DFT results

PBE0-D3(BJ)/SMD//B3LYP-D4 predicts that the aqueous cleavage of the Si-O bond of Si(CH3)3-OSi(OH)3 (a cluster model of a silylated oxide or low-k film) by acid hydrolysis with H3O⁺ (direct mechanism with no adduct intermediate, 3 additional explicit waters, etchant concentration 1 mol/L) (remark: this method missed its lab check; the change with temperature is unreliable; probably too high, as the hydronium must stay beside the bond) has a base-10 logarithm of the per-bond Eyring rate in s⁻¹ at 80 °C and an etchant concentration of 1 mol L⁻¹ of -3.3 and a base-10 logarithm of the per-bond Eyring rate in s⁻¹ at 160 °C and an etchant concentration of 1 mol L⁻¹ of -2.0.

LC-ωPBE-D3(BJ)/SMD//B3LYP-D4 gives the aqueous oxidation of the Si-Si bond of Si(OH)-Si under the dimer of a nine-atom cage cut from Si(100) and capped with H (a cluster model of silicon) by HO2⁻ (3 further explicit waters, etchant at 1 mol/L, multistep oxidation) (remark: this method missed its lab check; the change with temperature is unreliable) a base-10 logarithm of the per-bond Eyring rate in s⁻¹ at 80 °C and an etchant concentration of 1 mol L⁻¹ of 4.1.

ωB97M-V/C-PCM//B3LYP-D4 predicts that the aqueous-phase Ge–Ge cleavage reaction of GeF3-GeH3 (a cluster model for Ge) with F⁻ (3 extra explicit H2O, [etchant] = 1 M, associative pathway) (remark: this method missed its lab check; the change with temperature is unreliable; ωB97M-V's barriers for Ge and SiGe are far above those from measured etch rates) has a base-10 logarithm of the per-bond Eyring rate in s⁻¹ at 80 °C and an etchant concentration of 1 mol L⁻¹ of -8.2.

r²SCAN-D4/SMD//B3LYP-D4 gives the aqueous cleavage of the Si-N bond of SiF-NH at a corner of the cage Si4(NH)6, whose other corners bear H (a cluster model of silicon nitride) by acid hydrolysis with H3O⁺ (3 extra explicit H2O, [etchant] = 1 M, associative pathway) (remark: this method missed its lab check; the change with temperature is unreliable; ωB97M-V's Si-N barriers are far below those from measured etch rates) a base-10 logarithm of the per-bond Eyring rate in s⁻¹ at 80 °C and an etchant concentration of 1 mol L⁻¹ of 9.4 and a base-10 logarithm of the per-bond Eyring rate in s⁻¹ at 160 °C and an etchant concentration of 1 mol L⁻¹ of 8.2.